Simulation summary

crystal  symmetry  case  theory  third-order force as a percentage of the second-order force for classical thermal displacements  four-phonon percentage of the total scattering rate of heat-carrying phonons  off-diagonal contribution to lattice thermal conductivity in percent
tetragonal SiS$_{2}$  I$\bar{4}$2d  calculated at 300 K  r²SCAN  15  10  1
GaInSeS$_{2}$  Cmc2$_{1}$  calculated at 600 K  r2SCAN+rVV10  26  11  6